{"formula": "Sc2AlGaW2O12", "sg": "P-3", "xc": "AM05", "remark": "doubtful: it includes the strain energy of another functional's geometry", "mixing enthalpy with respect to P-31c ScAlWO6 and P-31c ScGaWO6 [meV per atom]": -0.394}